First-principles data

Formula, System, Functional, Remark, Reaction threshold energy from thermochemistry at 0 K [eV]
gas-phase ion-pair formation e⁻ + Co(CO)(NO)(PMe3) → Co(CO)(PMe3)⁺ + NO⁻ + e⁻, -, r2SCAN-D4//ωB97X-D3(BJ), not checked against measurements, 8.15
"dissociative ionization of gaseous C2F5CH2OH by electron impact to give rearranged CF3CF2CH2O⁺, neutral H and 2 outgoing electrons", "parent molecule: 2,2,3,3,3-pentafluoro-1-propanol", CCSD(T)//ωB97X-D3(BJ), -, 12.31
gas-phase dissociative electron attachment e⁻ + Ni(CO)3(NCMe) → Ni(CO)2(NCMe)⁻ + CO, NCMe: acetonitrile, r2SCAN-D4//ωB97X-D3(BJ), not checked against measurements; the double hybrid and the other functionals disagree, 0.61
"dissociative ionization of gaseous ZrCl3(NiPr2) by electron impact to give rearranged ZrCl2(NiPr2)⁺, neutral Cl and 2 outgoing electrons", -, B2GP-PLYP-D3(BJ)//ωB97X-D3(BJ), not checked against measurements, 11.38
gas-phase dissociative electron attachment e⁻ + WCl5(NEt2) → WCl4(NEt2)⁻ + Cl, -, r2SCAN-D4//ωB97X-D3(BJ), not checked against measurements, -0.11
gas-phase dissociative ionization e⁻ + Hf(NMe2)3(OAc) → Hf(NMe2)3⁺ + OAc + 2 e⁻, -, PBE0-D3(BJ)//ωB97X-D3(BJ), not checked against measurements, 10.84
gas-phase dissociative ionization e⁻ + Ga(OH)(Me-amd)2 → Ga(Me-amd)2⁺ + OH + 2 e⁻, "Me-amd: N,N'-dimethylacetamidinato", r2SCAN-D4//ωB97X-D3(BJ), not checked against measurements, 8.73
gas-phase dissociative electron attachment e⁻ + ZnH(OSiMe3) → Zn(OSiMe3) + H⁻, -, CCSD(T)//ωB97X-D3(BJ), not checked against measurements, 2.78
the gas-phase dissociative ionization e⁻ + Fe(CO)4(N2) → Fe(CO)3(N2) + CO⁺ + 2 e⁻, -, r2SCAN-D4//ωB97X-D3(BJ), the double hybrid and the other functionals disagree, 15.35
gas-phase ion-pair formation e⁻ + NbF5(NCMe) → NbF5⁻ + MeCN⁺ + e⁻, NCMe: acetonitrile, B2GP-PLYP-D3(BJ)//ωB97X-D3(BJ), not checked against measurements, 11.12
gas-phase dissociative electron attachment e⁻ + SeCl(NEt2) → Se(NEt2) + Cl⁻, -, CCSD(T)//ωB97X-D3(BJ), not checked against measurements, -1.00
gas-phase dissociative electron attachment e⁻ + AlCl2(OtBu) → AlCl2 + OtBu⁻, -, CCSD(T)//ωB97X-D3(BJ), not checked against measurements, 3.17
the gas-phase dissociative electron attachment e⁻ + AuMe(PF3) → AuMe⁻ + PF3, -, CCSD(T)//ωB97X-D3(BJ), not checked against measurements, 0.82
gas-phase dissociative ionization e⁻ + SnMe3(NiPr2) → SnMe2(NiPr2) + CH3⁺ + 2 e⁻, -, r2SCAN-D4//ωB97X-D3(BJ), not checked against measurements, 12.61
gas-phase dissociative electron attachment e⁻ + YCl2(NHtBu) → YCl2 + NHtBu⁻, -, ωB97M-V//ωB97X-D3(BJ), not checked against measurements, 3.41
gas-phase dissociative electron attachment e⁻ + AsPhCl2 → AsPhCl + Cl⁻, -, CCSD(T)//ωB97X-D3(BJ), not checked against measurements, -0.36